DFT results

Formula & Space group & Case & Functional & Remark & Result \\
\hline
an In vacancy near the interface of Al2O3 on In0.5Ga0.5As(110) & - & 7.0 Å into the In0.5Ga0.5As from interface 2, the lower (110) face of In0.5Ga0.5As against Al2O3, at a site bonded to 4 As & DFT-HSE06 & one site in one model; the defect moves or rebonds away from this site & net spin polarization N↑ − N↓ in charge state +1 0.00 Bohr magnetons; smallest As-As interatomic distance across the vacant site (charge state +1) 2.48 Å \\
transformation of HF plus SiF₃(CH₂OH) into CH₃OH plus SiF₄ under aqueous conditions & - & 1 mol dm⁻³ in pure water, undissociated forms, no explicit solvent & LC-ωPBE-D3(BJ)/SMD//B3LYP-D4 & checked against only a few measurements; the continuum hydrates HF too weakly & Gibbs free energy of reaction at 25 °C -115.6 kJ/mol \\
Al₂O₃/GaN(0001) & - & N atom (bonded to 3 Ga at 1.84 to 1.85 Å; 2.1 Å from the defect's centre; 6.1 Å into the GaN from the interface at the N face (000-1) of GaN) at a Ga vacancy (charge -3; 6.1 Å into the GaN from the interface at the Ga face (0001) of GaN) in a stack & HSE06 ΔSCF & atoms' shifts narrowly missed their lab check; one small model of the interface; the glass has partly ordered & N 1s binding energy minus its average over interior sites of the GaN without the defect -2.44 eV \\
In₂O₃ in the amorphous state & - & O atom (bonded to 3 In; 3.65 Å from the defect) at an O vacancy (charge +2; the missing O was bonded to 3 In; nearest metals In at 2.0 Å, In at 2.1 Å, In at 2.2 Å, In at 3.4 Å and In at 3.6 Å) & DFT-r2SCAN & such values missed their lab check; a learned potential made the glass & electric quadrupole coupling constant C_Q of the O-17 nucleus 4.25 MHz; η (EFG) 0.48 \\
NiSi & Pnma & randomly placed Cu atoms on Ni sites, 12.0 per 100 lattice sites, or 24% of the Ni sites, atoms at rest, averaged over directions & LDA + Kubo-Greenwood on PBEsol geometries & a cell changed shape, which a film might not allow & electrical resistivity in the T → 0 limit 15.2 μΩ-cm; concentration-normalised residual resistivity of the defects 1.3 μΩ cm per % of sites \\
gas-phase dissociation YH(OiPr)2 → YH(OiPr) + OiPr & - & - & ωB97M-V//ωB97X-D3(BJ) & not checked against measurements & 0 K bond dissociation energy 5.04 eV \\
substitutional Sc at the Ti site 0.6 Å below the Si/Ti-terminated C54-TiSi₂(131) surface & - & indexed with a < b < c & rev-vdW-DF2 & this method missed its lab check on pure metals & E_sub (Sc replacing Ti, solid Sc and Ti as references) 0.16 eV; E_seg (vs. equivalent site 4.6 Å deep, negative when this site is preferred) -0.49 eV \\
heavily doped Ge (Fd-3m) with Be substituting for 0.781% of the host atoms (3.4×10²⁰ cm⁻³) & - & neutral dopants on a regular lattice, r2SCAN cell of the dopant-free crystal, SOC off, L valley used for the CBM & LAK on r²SCAN geometries & the same calculation in HSE06 missed its lab check & computed Eg(charged) − Eg(neutral) for the undoped host with as many holes in jellium 0.003 eV; optical band gap widening (undoped host, same hole concentration, jellium background) 0.581 eV; hole optical effective mass (undoped host, same hole concentration, jellium background) 0.297 m_e; ħω_p (unscreened, undoped host with jellium background, equal hole density) 1.78 eV \\
clean GaN(10-10) & - & reaction B(C2H5)3(g) → B(C2H5)2* + C2H5* (dissociative adsorption; B(C2H5)2 goes to the N atom and C2H5 to the Ga atom) at two top atoms that face each other across a trough (bare Ga and bare N), 1.32 nm² cell & r²SCAN+rVV10 & - & R(B-N) in the transition-state geometry, new bond 1.59 Å; R(C-Ga) in the transition-state geometry, new bond 2.19 Å; d(B–C) at the TS (bond cleaved) 2.00 Å; lower bound on the size of the imaginary frequency along the reaction coordinate at the TS 355 cm^-1 \\
HfZrO4 & Pc & Mn on Hf's site, polar orthorhombic phase, Hf and Zr in alternate (001) planes, charge 0, spin 3/2, about C1 symmetry, nucleus: Mn with 6 O at 1.85 to 2.06 Å, part of the defect and with the most spin & DD-PBE0 on HSE06 geometries & - & local spin population from Voronoi analysis 3.028 electrons \\
cubic BAs & F-43m & Hf on B's site, charge +1, Hf relaxed off the site & HSE06 (partly with r²SCAN force constants) + T-matrix & not checked against measurements; from a small supercell, whose images affect the defect strongly & lowest resonant phonon-scattering frequency, sharp or broad, from the scattering phase shifts 2.3 THz \\
rhombohedral AlLaO₃ & R3̄c, No. 167 & V_O-mediated F_O diffusion, path: the lowest for long-range travel, charge +3 & DFT-r2SCAN & rough, as the host's stress is far from linear; the pair may not be bound; a rival form or path lies close; an unconfirmed saddle; not checked against measurements & diffusion barrier at -1.5% volume change under isotropic (hydrostatic) strain 0.810 eV; diffusion barrier at +1.5% volume change under isotropic (hydrostatic) strain 0.626 eV; migration barrier Em (ε_biaxial = +2%, (001) plane) 0.547 eV; activation energy for migration in the most favorable orientation, uniaxially stressed along [100] to -1% strain 0.715 eV; activation energy for migration in the most favorable orientation, uniaxially stressed along [100] to +1% strain 0.691 eV \\
amorphous In-Ga-Zn oxide (In:Ga:Zn = 5:1:6) & - & O atom (bonded to 2 In and 2 Zn; 3.30 Å from the defect) at an O vacancy (charge 0; the missing O was bonded to 2 In and 2 Zn; nearest metals In at 1.6 Å, In at 1.9 Å, Zn at 2.3 Å, Zn at 2.7 Å and Zn at 2.9 Å) & LAK on r²SCAN geometries & such values missed their lab check; a learned potential made the glass & electric quadrupole coupling constant C_Q of the O-17 nucleus 2.64 MHz \\
ordered AlSb₀.₁₂₅As₀.₈₇₅ & F4̄3m, No. 216 & point defect Se_As, ordered alloy, 24g site, 4 Al neighbours at a mean 2.47 Å & DFT-HSE06 & - & nearest-neighbour Se–Al distance, charge state +1 2.54 Å; distance of the Se atom from the lattice site, charge +1 0.00 Å \\
V-doped InGaZnO₄ (R3m, 11.1% of Zn sites substituted, 1.4×10²¹ cm⁻³) & - & Ga/Zn layer-ordered crystal, periodic neutral dopants, pristine r2SCAN cell, no SOC & DFT-r2SCAN & not checked against measurements & shift of the valence band maximum on doping, referenced to the host atomic cores -0.183 eV; Bloch character retained by the valence band edge 69 %; percentage contribution of vanadium to the valence band maximum (VBM) 0.7 %; Ev(minority spin) − Ev(majority spin) 0.008 eV; dopant-induced CB edge shift (host-core reference) 0.003 eV; unfolded spectral weight of the conduction band minimum 99 % \\
hydroxylated monoclinic HfO₂(1̄11) with terminal and bridging OH densities of 2.3 and 2.3 nm⁻² respectively & - & band of the Mo-Cl stretch of Cl bonded to Mo (mixed with the Hf-O stretch of O bonded to Hf and Mo; one mode per cell) at the reacting site before the step O-H* + O-MoO2Cl* → (O)2MoO2* + HCl (earlier: MoO2Cl2 binds at O-H and loses Cl as HCl), 1.3 nm² surface cell & rev-vdW-DF2 & such values missed their lab check in r2SCAN+rVV10; other bonds also changed, which the equation doesn't show & vibrational frequency in the harmonic approximation 396 cm^-1 \\
fluorinated α-Al₂O₃(11̄02) with 8.2 terminal F and 8.2 μ-F per nm² & - & etch step *AlF + *O + HF(g) + HF(g) → *AlF-F + *O-H + HF(g), where F is shared with Al (HF splitting its H-F bond over AlF and O, with a second HF as the proton's relay), at a site with one Al that starts bonded to O at 1.83, O at 1.85, O at 1.88, O at 1.94, O at 2.00 and F at 1.93 Å, 1.22 nm² cell & r²SCAN+rVV10 & the saddle covers only a later part of the step; the surface is metastable, as it has a lower form & barrier ZPE correction (referenced to the adsorbed initial state) 0.09 eV; ZPE correction to the transition-state energy relative to the separated reactants 0.22 eV \\
Ti-alloyed polar Pca2₁ Hf₀.₅Zr₀.₅O₂ with Ti on 12.5% of cation sites & - & (111) layer biaxially strained by +2%, one Hf₁₄Zr₁₄Ti₄O₆₄ quasirandom cell, no configurational averaging & r²SCAN+rVV10 & not checked against measurements & mean static relative permittivity at constant strain 36.3; out-of-plane static dielectric constant at fixed strain 36.8; average high-frequency dielectric constant ε∞ 5.07; static dielectric constant along the long a axis at fixed strain 24.5; clamped static relative permittivity along b 38.2; ε33^S (static, polar axis c) 46.1 \\
GaP & - & point defect Hg_Ga, q = -1 & DFT-r2SCAN & such values missed their lab check, which had only other elements; one k-point can split like atoms by about 0.3 eV & initial-state P 2p core-level binding-energy shift relative to the perfect crystal, averaged over 4 atoms 2.5 Å from the defect center -0.58 eV; initial-state Ga 2p core-level binding-energy shift relative to the perfect crystal, averaged over 12 atoms 3.9 Å from the defect center -0.37 eV \\
adsorbed H₂O on Me-amd-precovered (2.5 nm⁻²) Rh(111) & - & 1.57 nm² cell, Me-amd: N,N'-dimethylacetamidinate & r²SCAN+rVV10//rev-vdW-DF2 & the same calculation in rev-vdW-DF2 missed its lab check on clean surfaces; the slab's lower magnetic state isn't used; the clean surface's cell may differ in width; it binds differently on the clean surface & adsorption energy difference from the bare surface (positive if weaker) 0.00 eV \\
ZrSiO4 & I41/amd & Na on Zr's site & r²SCAN with HSE06 band edges + a polaron self-interaction correction & an unsure finite-size correction; a charge may not be stable; such peaks were too low in GaN & peak photon energy emitted if electron capture by the -2 charge state is radiative 3.32 eV \\
ordered In₀.₂₅Al₀.₇₅P & P4̄3m, No. 215 & vanadium on the Al site, atomically ordered alloy & r²SCAN with HSE06 band edges & this method missed its lab check on levels & ZPL energy for electron capture by the +1 charge state 1.91 eV; structural relaxation energy after a defect of charge +1 captures an electron 0.18 eV; ⟨ħω⟩ (e⁻ capture, initial q = +1) 40 meV; lower-bound Huang-Rhys factor for capture of an electron by the defect with charge +1 4.4; classical ΔEb for nonradiative electron capture at charge +1 4.28 eV; emission FWHM at 300 K for electron capture in charge state +1 0.25 eV \\
the aqueous reaction HCl + Hf(OH)3(OHfF3) → HfF3Cl + Hf(OH)4 & - & undissociated molecules at 1 mol/L in pure water, no explicit solvent & ωB97M-V/C-PCM//B3LYP-D4 & checked against only a few measurements & Gibbs free energy of reaction at 25 °C 1.7 kJ/mol \\
AlF3 & - & recoiling Al atom, α-AlF3 structure, bonded to 6 F, 176-atom cell at 0 K, kicked along [-0.73 1 -0.27 0.68], 43° from pointing at a bonded neighbour, on a line that passes 0.8 Å from the F atom 3.6 Å ahead, one trajectory after a recoil of 29.7 eV & r²SCAN molecular dynamics & - & number of Al lattice sites left unoccupied 1; number of F lattice sites left unoccupied 0.00; residual misplaced atom count (interstitial, shifted or anti-site) 2; number of same-species replacements 0.00; distance between the initial and final positions of the primary knock-on atom (PKA) 2.0 Å \\